Relaxed structures from a DFT study of the etch step (*O)2SiF2 + CF3(g) → (*O)SiF2(CF3) + *O• (CF3• breaking the Si-O back bond, from the Si side) on α-quartz SiO2(0001) with 9.7 F per nm²

They can include metastable forms and reference structures, such as a clean host or a free molecule. Learned potentials proposed many of the starting structures, and made any amorphous part.

A slab (CF17H14O70Si35, net moment 1 μB), relaxed in r2SCAN+rVV10 with the first 56 atoms held:
137
Lattice="12.8783 0 0 -6.4392 11.153 0 0 0 25" pbc="T T F"
O 4.898 0.035 6
H 0.004 0.703 6.009
O 0.299 1.628 6
H 8.283 2.296 6.009
O 8.578 3.221 6
H 3.683 3.89 6.009
O 3.978 4.815 6
H -0.916 5.483 6.009
O -0.621 6.408 6
H 7.363 7.076 6.009
O 7.658 8.001 6
H 2.764 8.669 6.009
O 3.058 9.595 6
H -1.836 10.263 6.009
H 6.634 0.006 6.192
H 2.035 1.599 6.192
H 10.314 3.192 6.192
H 5.714 4.786 6.192
H 1.115 6.379 6.192
H -3.484 7.972 6.192
H 4.794 9.565 6.192
O 7.541 0.274 6.441
O 2.942 1.867 6.441
O -1.658 3.46 6.441
O 6.621 5.053 6.441
O 2.022 6.647 6.441
O -2.578 8.24 6.441
O 5.701 9.833 6.441
Si 4.106 0.968 7.098
Si -0.493 2.562 7.098
Si 7.786 4.155 7.098
Si 3.187 5.748 7.098
Si -1.413 7.341 7.098
Si 6.866 8.935 7.098
Si 2.267 10.528 7.098
O 9.677 0.513 7.697
O 5.077 2.107 7.697
O 0.478 3.7 7.697
O 8.757 5.293 7.697
O 4.157 6.887 7.697
O -0.442 8.48 7.697
O -5.042 10.073 7.697
O -0.869 1.538 8.291
O 7.41 3.131 8.291
O 2.81 4.724 8.291
O -1.789 6.317 8.291
O 6.49 7.911 8.291
O 1.891 9.504 8.291
O -2.709 11.097 8.291
Si 10.744 0.739 8.89
Si 6.144 2.333 8.89
Si 1.545 3.926 8.89
Si -3.054 5.519 8.89
Si 5.225 7.113 8.89
Si 0.625 8.706 8.89
Si -3.974 10.299 8.89
O 6.637 0.922 9.495
O 2.041 2.514 9.489
O 10.324 4.108 9.487
O 5.722 5.702 9.49
O 1.12 7.294 9.49
O -3.478 8.888 9.491
O 4.799 10.48 9.487
O 10.047 1.575 10.086
O 5.445 3.17 10.084
O 0.846 4.762 10.085
O 9.128 6.354 10.087
O 4.524 7.948 10.084
O -0.073 9.543 10.086
O -4.673 11.135 10.084
Si 1.713 1.477 10.686
Si 9.997 3.072 10.684
Si 5.394 4.664 10.686
Si 0.795 6.257 10.687
Si -3.805 7.85 10.686
Si 4.472 9.444 10.684
Si -0.128 11.037 10.692
O 4.848 0.148 11.314
O 0.247 1.743 11.3
O 8.529 3.339 11.294
O 3.928 4.93 11.3
O -0.671 6.522 11.304
O 7.604 8.108 11.296
O 3.007 9.711 11.3
O 7.401 0.076 11.871
O 2.801 1.671 11.865
O -1.795 3.265 11.866
O 6.483 4.854 11.866
O 1.885 6.45 11.864
O -2.717 8.042 11.868
O 5.562 9.637 11.861
Si 4.107 0.97 12.496
Si -0.487 2.559 12.488
Si 7.793 4.15 12.484
Si 3.193 5.746 12.488
Si -1.409 7.337 12.49
Si 6.871 8.931 12.48
Si 2.272 10.526 12.489
O 9.685 0.505 13.099
O 5.079 2.109 13.099
O 0.489 3.691 13.097
O 8.766 5.282 13.096
O 4.169 6.879 13.094
O -0.431 8.467 13.1
O -5.023 10.063 13.073
O -0.868 1.548 13.685
O 7.417 3.129 13.675
O 2.813 4.734 13.685
O -1.791 6.328 13.688
O 6.491 7.929 13.685
O 1.893 9.513 13.686
O -2.719 11.122 13.699
Si 10.809 0.65 14.244
Si 6.197 2.266 14.247
Si 1.612 3.837 14.244
Si -2.993 5.43 14.244
Si 5.291 7.028 14.241
Si 0.702 8.6 14.237
Si -3.925 10.221 14.242
F 2.18 2.425 14.641
F 10.454 4.018 14.642
F 5.865 5.618 14.634
F 1.277 7.185 14.612
F 4.938 10.389 14.635
F 6.735 0.85 14.676
F -3.347 8.817 14.655
F 10.185 1.275 15.531
F 5.582 2.939 15.514
F 0.985 4.465 15.529
F 9.257 6.059 15.528
F 4.662 7.652 15.527
F 0.087 9.203 15.541
F -4.595 10.839 15.509
F 4.105 0.845 16.85
C 5.087 0.073 17.29
F 6.106 0.795 17.714
F -1.779 10.402 18.226

A slab (CF17H14O70Si35, net moment 1 μB), relaxed in r2SCAN+rVV10 with the first 56 atoms held:
137
Lattice="12.8783 0 0 -6.4392 11.153 0 0 0 25" pbc="T T F"
O 4.898 0.035 6
H 0.004 0.703 6.009
O 0.299 1.628 6
H 8.283 2.296 6.009
O 8.578 3.221 6
H 3.683 3.89 6.009
O 3.978 4.815 6
H -0.916 5.483 6.009
O -0.621 6.408 6
H 7.363 7.076 6.009
O 7.658 8.001 6
H 2.764 8.669 6.009
O 3.058 9.595 6
H -1.836 10.263 6.009
H 6.634 0.006 6.192
H 2.035 1.599 6.192
H 10.314 3.192 6.192
H 5.714 4.786 6.192
H 1.115 6.379 6.192
H -3.484 7.972 6.192
H 4.794 9.565 6.192
O 7.541 0.274 6.441
O 2.942 1.867 6.441
O -1.658 3.46 6.441
O 6.621 5.053 6.441
O 2.022 6.647 6.441
O -2.578 8.24 6.441
O 5.701 9.833 6.441
Si 4.106 0.968 7.098
Si -0.493 2.562 7.098
Si 7.786 4.155 7.098
Si 3.187 5.748 7.098
Si -1.413 7.341 7.098
Si 6.866 8.935 7.098
Si 2.267 10.528 7.098
O 9.677 0.513 7.697
O 5.077 2.107 7.697
O 0.478 3.7 7.697
O 8.757 5.293 7.697
O 4.157 6.887 7.697
O -0.442 8.48 7.697
O -5.042 10.073 7.697
O -0.869 1.538 8.291
O 7.41 3.131 8.291
O 2.81 4.724 8.291
O -1.789 6.317 8.291
O 6.49 7.911 8.291
O 1.891 9.504 8.291
O -2.709 11.097 8.291
Si 10.744 0.739 8.89
Si 6.144 2.333 8.89
Si 1.545 3.926 8.89
Si -3.054 5.519 8.89
Si 5.225 7.113 8.89
Si 0.625 8.706 8.89
Si -3.974 10.299 8.89
O 6.635 0.92 9.492
O 2.042 2.515 9.491
O 10.321 4.107 9.489
O 5.721 5.701 9.49
O 1.12 7.294 9.49
O -3.479 8.887 9.49
O 4.801 10.48 9.487
O 10.047 1.575 10.086
O 5.447 3.17 10.085
O 0.846 4.762 10.085
O 9.127 6.354 10.086
O 4.525 7.948 10.084
O -0.074 9.542 10.086
O -4.671 11.136 10.085
Si 1.718 1.478 10.688
Si 9.996 3.071 10.687
Si 5.395 4.665 10.687
Si 0.794 6.257 10.687
Si -3.807 7.849 10.686
Si 4.473 9.444 10.683
Si -0.126 11.036 10.689
O 4.849 0.143 11.313
O 0.252 1.742 11.306
O 8.531 3.338 11.302
O 3.93 4.93 11.303
O -0.672 6.523 11.303
O 7.602 8.108 11.295
O 3.008 9.711 11.297
O 7.405 0.078 11.864
O 2.808 1.67 11.866
O -1.792 3.265 11.864
O 6.486 4.858 11.864
O 1.884 6.451 11.865
O -2.72 8.043 11.867
O 5.562 9.636 11.862
Si 4.113 0.967 12.496
Si -0.485 2.561 12.49
Si 7.794 4.155 12.488
Si 3.193 5.749 12.488
Si -1.409 7.341 12.487
Si 6.871 8.931 12.481
Si 2.274 10.527 12.485
O 9.691 0.505 13.093
O 5.091 2.098 13.102
O 0.491 3.693 13.098
O 8.769 5.289 13.095
O 4.17 6.883 13.093
O -0.433 8.477 13.09
O -5.023 10.063 13.073
O -0.868 1.552 13.689
O 7.414 3.145 13.686
O 2.812 4.741 13.688
O -1.789 6.336 13.69
O 6.492 7.928 13.686
O 1.895 9.513 13.681
O -2.715 11.117 13.7
Si 10.809 0.652 14.243
Si 6.217 2.243 14.245
Si 1.612 3.842 14.245
Si -2.991 5.436 14.245
Si 5.291 7.029 14.241
Si 0.69 8.62 14.236
Si -3.927 10.224 14.242
F 6.793 0.83 14.628
F 2.183 2.431 14.642
F 10.457 4.025 14.641
F 5.859 5.616 14.636
F 1.252 7.206 14.636
F 4.94 10.393 14.637
F -3.365 8.817 14.667
F 10.178 1.277 15.528
F 5.594 2.867 15.534
F 0.983 4.468 15.53
F 9.258 6.064 15.529
F 4.663 7.654 15.527
F 0.063 9.253 15.519
F -4.598 10.864 15.5
F 5.264 0.28 17.109
C -2.138 10.549 17.301
F -1.668 9.424 17.799
F -3.095 11.045 18.06

A slab (CF17H14O70Si35, net moment 1 μB), relaxed in r2SCAN+rVV10 with the first 56 atoms held:
137
Lattice="12.8783 0 0 -6.4392 11.153 0 0 0 25" pbc="T T F"
O 4.898 0.035 6
H 0.004 0.703 6.009
O 0.299 1.628 6
H 8.283 2.296 6.009
O 8.578 3.221 6
H 3.683 3.89 6.009
O 3.978 4.815 6
H -0.916 5.483 6.009
O -0.621 6.408 6
H 7.363 7.076 6.009
O 7.658 8.001 6
H 2.764 8.669 6.009
O 3.058 9.595 6
H -1.836 10.263 6.009
H 6.634 0.006 6.192
H 2.035 1.599 6.192
H 10.314 3.192 6.192
H 5.714 4.786 6.192
H 1.115 6.379 6.192
H -3.484 7.972 6.192
H 4.794 9.565 6.192
O 7.541 0.274 6.441
O 2.942 1.867 6.441
O -1.658 3.46 6.441
O 6.621 5.053 6.441
O 2.022 6.647 6.441
O -2.578 8.24 6.441
O 5.701 9.833 6.441
Si 4.106 0.968 7.098
Si -0.493 2.562 7.098
Si 7.786 4.155 7.098
Si 3.187 5.748 7.098
Si -1.413 7.341 7.098
Si 6.866 8.935 7.098
Si 2.267 10.528 7.098
O 9.677 0.513 7.697
O 5.077 2.107 7.697
O 0.478 3.7 7.697
O 8.757 5.293 7.697
O 4.157 6.887 7.697
O -0.442 8.48 7.697
O -5.042 10.073 7.697
O -0.869 1.538 8.291
O 7.41 3.131 8.291
O 2.81 4.724 8.291
O -1.789 6.317 8.291
O 6.49 7.911 8.291
O 1.891 9.504 8.291
O -2.709 11.097 8.291
Si 10.744 0.739 8.89
Si 6.144 2.333 8.89
Si 1.545 3.926 8.89
Si -3.054 5.519 8.89
Si 5.225 7.113 8.89
Si 0.625 8.706 8.89
Si -3.974 10.299 8.89
O 6.637 0.921 9.491
O 2.042 2.516 9.493
O 10.323 4.108 9.489
O 5.72 5.701 9.489
O 1.121 7.295 9.491
O -3.479 8.887 9.49
O 4.8 10.48 9.487
O 10.048 1.576 10.086
O 5.446 3.169 10.086
O 0.846 4.763 10.085
O 9.126 6.354 10.086
O 4.523 7.947 10.084
O -0.073 9.542 10.086
O -4.671 11.136 10.085
Si 1.717 1.477 10.689
Si 9.998 3.072 10.686
Si 5.394 4.664 10.686
Si 0.794 6.258 10.688
Si -3.806 7.85 10.686
Si 4.47 9.443 10.682
Si -0.126 11.036 10.688
O 4.848 0.145 11.308
O 0.251 1.741 11.305
O 8.532 3.339 11.3
O 3.929 4.929 11.303
O -0.67 6.525 11.305
O 7.603 8.111 11.296
O 3.004 9.71 11.295
O 7.402 0.078 11.866
O 2.806 1.669 11.868
O -1.791 3.265 11.865
O 6.485 4.858 11.863
O 1.884 6.45 11.866
O -2.72 8.043 11.867
O 5.557 9.634 11.863
Si 4.11 0.961 12.495
Si -0.485 2.558 12.491
Si 7.794 4.156 12.485
Si 3.193 5.747 12.489
Si -1.41 7.342 12.49
Si 6.868 8.931 12.481
Si 2.272 10.526 12.485
O 9.688 0.504 13.093
O 5.087 2.092 13.106
O 0.493 3.688 13.1
O 8.768 5.289 13.095
O 4.169 6.881 13.095
O -0.437 8.478 13.099
O -5.034 10.069 13.076
O -0.869 1.549 13.688
O 7.414 3.143 13.681
O 2.813 4.739 13.689
O -1.79 6.334 13.69
O 6.492 7.926 13.684
O 1.893 9.512 13.681
O -2.715 11.103 13.692
Si 10.807 0.65 14.242
Si 6.218 2.242 14.242
Si 1.615 3.837 14.247
Si -2.991 5.434 14.244
Si 5.291 7.026 14.242
Si 0.688 8.623 14.242
Si -3.93 10.216 14.239
F 6.795 0.831 14.633
F 2.191 2.428 14.643
F 10.456 4.02 14.636
F 5.859 5.613 14.635
F 1.248 7.209 14.644
F 4.936 10.39 14.638
F -3.379 8.802 14.651
F 10.176 1.276 15.527
F 5.601 2.87 15.534
F 0.986 4.462 15.533
F 9.258 6.057 15.531
F 4.665 7.651 15.529
F 0.068 9.262 15.526
F -4.583 10.864 15.502
C 4.663 0.392 16.956
F -2.213 10.3 17.043
F 5.853 0.521 17.504
F 3.797 1.24 17.475

A slab (CF17H14O70Si35, net moment 1 μB), relaxed in r2SCAN+rVV10 with the first 56 atoms held:
137
Lattice="12.8783 0 0 -6.4392 11.153 0 0 0 25" pbc="T T F"
O 4.898 0.035 6
H 0.004 0.703 6.009
O 0.299 1.628 6
H 8.283 2.296 6.009
O 8.578 3.222 6
H 3.683 3.89 6.009
O 3.978 4.815 6
H -0.916 5.483 6.009
O -0.621 6.408 6
H 7.363 7.076 6.009
O 7.658 8.001 6
H 2.764 8.669 6.009
O 3.058 9.595 6
H -1.836 10.263 6.009
H 6.634 0.006 6.192
H 2.035 1.599 6.192
H 10.314 3.192 6.192
H 5.714 4.786 6.192
H 1.115 6.379 6.192
H -3.484 7.972 6.192
H 4.794 9.565 6.192
O 7.541 0.274 6.441
O 2.942 1.867 6.441
O -1.658 3.46 6.441
O 6.621 5.054 6.441
O 2.022 6.647 6.441
O -2.578 8.24 6.441
O 5.701 9.833 6.441
Si 4.106 0.968 7.098
Si -0.493 2.562 7.098
Si 7.786 4.155 7.098
Si 3.186 5.748 7.098
Si -1.413 7.342 7.098
Si 6.866 8.935 7.098
Si 2.267 10.528 7.098
O 9.677 0.514 7.697
O 5.077 2.107 7.697
O 0.478 3.7 7.697
O 8.757 5.293 7.697
O 4.157 6.887 7.697
O -0.442 8.48 7.697
O -5.042 10.073 7.697
O -0.869 1.538 8.291
O 7.41 3.131 8.291
O 2.81 4.724 8.291
O -1.789 6.317 8.291
O 6.49 7.911 8.291
O 1.891 9.504 8.291
O -2.709 11.097 8.291
Si 10.744 0.739 8.89
Si 6.144 2.333 8.89
Si 1.545 3.926 8.89
Si -3.054 5.519 8.89
Si 5.224 7.113 8.89
Si 0.625 8.706 8.89
Si -3.974 10.299 8.89
O 6.608 0.917 9.504
O 2.041 2.518 9.503
O 10.326 4.109 9.488
O 5.728 5.707 9.49
O 1.125 7.297 9.49
O -3.47 8.889 9.488
O 4.792 10.474 9.482
O 10.056 1.577 10.09
O 5.452 3.179 10.082
O 0.857 4.768 10.089
O 9.124 6.353 10.084
O 4.503 7.941 10.076
O -0.08 9.539 10.086
O -4.666 11.139 10.085
Si 1.729 1.476 10.704
Si 10.012 3.074 10.69
Si 5.412 4.67 10.689
Si 0.815 6.263 10.693
Si -3.792 7.849 10.68
Si 4.436 9.437 10.669
Si -0.146 11.029 10.701
O 0.264 1.74 11.321
O 8.549 3.341 11.311
O 3.954 4.939 11.32
O -0.648 6.524 11.32
O 7.598 8.115 11.264
O 2.97 9.712 11.274
O 4.834 0.108 11.354
O 7.392 0.087 11.867
O 2.822 1.671 11.88
O -1.771 3.278 11.86
O 6.514 4.879 11.853
O 1.918 6.47 11.859
O -2.713 8.032 11.864
O 5.509 9.61 11.861
Si 6.857 8.948 12.436
Si 4.138 0.999 12.516
Si -0.47 2.571 12.498
Si 7.822 4.184 12.484
Si 3.224 5.773 12.497
Si -1.393 7.355 12.49
Si 2.267 10.54 12.475
O -4.898 10.097 12.785
O 5.151 2.16 13.014
O 9.698 0.518 13.059
O 0.513 3.7 13.102
O 8.803 5.325 13.067
O 4.217 6.902 13.095
O -0.418 8.499 13.079
O -0.875 1.574 13.699
O 7.443 3.205 13.707
O 2.827 4.777 13.702
O -1.767 6.367 13.71
O 6.519 8.028 13.709
O 1.906 9.535 13.686
O 3.828 0.104 13.819
Si 10.793 0.673 14.232
Si 6.232 2.287 14.207
Si -2.983 5.474 14.244
Si 5.328 7.091 14.249
Si 0.705 8.628 14.228
Si 1.63 3.867 14.251
F 6.806 0.874 14.59
F 5.939 5.696 14.642
F 1.274 7.212 14.609
F 4.916 10.415 14.637
F 2.216 2.462 14.651
F 10.451 4.062 14.658
F -3.138 8.949 14.874
Si -3.384 10.498 14.989
F -4.937 10.773 15.068
F 10.136 1.3 15.502
F 5.552 2.887 15.479
F 0.991 4.487 15.533
F 9.238 6.115 15.507
F 4.677 7.701 15.529
F 0.07 9.236 15.519
F 5.035 0.127 16.71
C -2.736 11.083 16.69
F 3.125 1.096 17.051
F -3.026 10.18 17.65
